Calculated properties

[G0W0 with the Wannier-Mott model (from r2SCAN)] CuAu-type InGaAs₂ (remark: with the binding by the Wannier-Mott model): calculated optical gap E_opt from G_0W_0 plus the Bethe-Salpeter equation = 0.65 eV, lowest zero-momentum exciton energy E_X (G0W0/BSE) = 0.65 eV; vs measured: Ga0.5In0.5As (alloy, F-43m): band gap = 0.75 eV